Formula & Space group & Method & Result \\
\hline
SnCuYS3 & P2_1/m & r2SCAN shifted to the HSE06 gap & b-axis refractive index at 589 nm 3.05; a-axis refractive index at 589 nm 3.07; refractive index n for 589 nm light polarised normal to (001) 3.12 \\
CsPtHCl6 & P1 & r2SCAN+rVV10 shifted to the HSE06 gap & refractive index at 589 nm at 42° to the c axis 1.97; refractive index at 589 nm in a direction 32° from the b axis 2.00; principal refractive index at 589 nm (43° from a) 2.07 \\